Calculated properties

Formula & Space group & Case & Method & Remark & Result \\
\hline
YAlO₃ (112̄0) & R3̄c & film thickness 10.5 Å & DFT-PBEsol & - & E_surf 1.4 J m⁻² \\
Ga₅AlAs₅Sb & P3m1 & Ge-on-As substitution (Ge(As)) (site 1 of 5), 20% Ge doping & DFT-PBE & doubtful & net spin magnetisation per cell 0.000 μ_B; max. atomic spin moment ms 0.000 μ_B \\
GaPN₂O & Cm & - & DFT (LDA) & doubtful: it includes the strain energy of another functional's geometry & ΔHf -1.1 eV per atom \\
InGaNAs & P3m1 & - & DFT-PBE & - & electronic DOS in a window of about ±0.2 eV centered on the Fermi energy 0.294 states/eV per atom \\
Al₂PAs & Pmn2₁ & - & GFN1-xTB (tight binding) & - & bulk modulus K 69 GPa \\
Pt₄SSe₇ & Pm & - & DFT (LDA) & - & electronic DOS in a window of about ±0.4 eV centered on the Fermi energy 0.251 states/eV per atom \\
BeZnO₂ (110) & I4̄2d & film thickness 4.6 Å & DFT-PBEsol & - & VBM depth below vacuum 6.3 eV \\
Sn₃Si₃Ge₁₀ & Imm2 & - & GFN1-xTB (tight binding) & - & volume 25 Å³ per atom \\